{"compound": "AgV4Se8", "space_group": "F-43m", "method": "HSE", "calculated band gap [eV]": 0.0}